First-principles data

B1 Li3 S3 (Pnma)
functional: r2SCAN+rVV10
density: 1.71 g/cm³
energy above competing phases: 8 meV/atom
cohesive energy: 4.08 eV/atom

ordered Mg0.5Cd0.5SiP2 (I-4)
functional: the study of doping limits (r2SCAN, against HSE06's band edges)
n-type doping limit below the conduction-band bottom: -0.21 eV
p-type doping limit above the valence-band top: 0.25 eV
higher doping limit: 0.25 eV

Sr8HfTi7O24 (I4mm)
functional: r²SCAN
density: 5.43 g/cm³
energy above competing phases: 10 meV/atom
cohesive energy: 6.51 eV/atom

ordered SrZr0.75Ti0.25O3(100) surface (P21)
functional: r²SCAN
surface energy: 2.26 J/m2

As7 Bi8 Rh1 S24 (P1)
functional: r2SCAN+rVV10
volume: 23.5 Å³/atom

Ca2 N2 Pt1(100) surface (Immm)
functional: r²SCAN
work function: 3.60 eV

In3 Zr1 (I4/mmm)
functional: r²SCAN
net moment: 0.00 μB/atom

O40 Pd8 Se15 Si1 (P1)
functional: HSE06+D3
energy of formation: -0.70 eV/atom